Computed values

When calcium- and silicon-codoped wurtzite GaN, with 8.33% and 8.33% of cation sites occupied, respectively ((0001) film, +2% biaxial strain, one Ga40Ca4Si4N48 SQS) is calculated with r2SCAN+rVV10, the effective coordination number around Ga is 3.9, the mean Ga bond length is 1.961 angstrom, the effective coordination number around Ca is 4.0, the mean Ca bond length is 2.254 angstrom, the effective coordination number around Si is 3.9 and the mean Si bond length is 1.802 angstrom. When the Ga-P bond-breaking step in wet etching of GaP (modeled by the Ga(OH)2(H2O)-PH2 cluster) by liquid water (hydrolysis pathway, in pure water, 6 extra water molecules treated explicitly) is calculated with r2SCAN-D4/SMD//B3LYP-D4 (remark: this method missed its lab check; the metal has fewer neighbors than in many solids, so may react far more easily than its film; the metal may hold too few waters; ωB97M-V's barriers on metals are below measured ones), the largest free energy barrier at 25 °C measured from the reactants or any preceding minimum is 51.4 kJ mol⁻¹ and the per-bond log10 TST rate (rate in s⁻¹) in water alone at T = 25 °C is 3.8. When a pair made of an interstitial hydrogen atom and a nitrogen-site vacancy (H_i–V_N) in Si2N2O (Cmc2_1, no. 36) (charge +1, spin 1/2, about C1 symmetry, nucleus: N with 3 Si at 1.69 to 1.74 Å, 1.69 Å from the atom with the most spin) is calculated with PBEsol on HSE06 geometries (remark: this charge is never the stable one), the isotropic part of the nitrogen-14 hyperfine tensor is 12.8 MHz, the nitrogen-14 anisotropic hyperfine parameter (A∥ − a)/2 is 4.50 MHz, the ¹⁴N nuclear quadrupole coupling constant is -1.62 MHz and the local spin population from Voronoi analysis is 0.086 electrons. When a Ga atom (with a share of the trapped electrons; neighbours O at 1.94, 1.95, 1.97 and 2.19 Å; nearest metal In at 2.81 Å; 1.69 Å from the defect) at an O vacancy holding one H (charge -1; as H on metal; the missing O was bonded to 3 In and 1 Zn; nearest metals Ga at 1.7 Å, In at 1.7 Å, In at 2.5 Å, In at 2.9 Å and Zn at 3.2 Å) in amorphous mixed oxide of indium, gallium and zinc in the atomic proportions 4:1:1 is calculated with LAK ΔSCF on r2SCAN geometries (remark: not checked against measurements; a learned potential made the glass; metals trap two of the electrons, and in HSE06 such forms are almost never as stable as charge +1; without the cell's charged background, about 0.2 eV higher per unit of positive charge), the ΔBE(Ga 2p) relative to the Ga mean in the defect-free film is -0.45 eV.